Calculated properties

DD-PBE0 run on substitutional fluorine impurity (F_O) in low-density (4.75 g cm⁻³) amorphous InGaZnO4, at an O site originally bonded to In at 2.11 Å, In at 2.14 Å, In at 2.26 Å (remark: a learned potential made the glass; not checked against measurements; one site in one model) finished: energy of the oxygen vacancy filling reaction with half a molecule of F2 (defect charge 0 unfilled and +1 filled, Fermi level at the conduction band minimum, negative if favoured) = -3.65 eV, energy of the oxygen vacancy filling reaction with half a molecule of F2 (defect charge +2 unfilled and +1 filled, Fermi level at the conduction band minimum, negative if favoured) = -5.96 eV
transition-state theory on optB88-vdW//r²SCAN+rVV10 run on amorphous SiO2 with 4.1×10¹⁴ OH/cm², Mo(CO)6 adsorbed on a full inhibitor layer of acetic acid (bound by AcOH + OH* → C2H3O2* + H2O; 3.4 per nm²), 1.45 nm² cell (remark: not checked against measurements; one patch of a glass that a learned potential made; the slab has a lower form; with estimated vibrations) finished: Arrhenius activation energy of molecular desorption at 250 °C = 0.73 eV, log10 k_des (k_des in s⁻¹) for desorption of the intact molecule at 150 °C = 7.6, log10 k_des (k_des in s⁻¹) for desorption of the intact molecule at 250 °C = 9.3, log10 k_des (k_des in s⁻¹) for desorption of the intact molecule at 350 °C = 10.5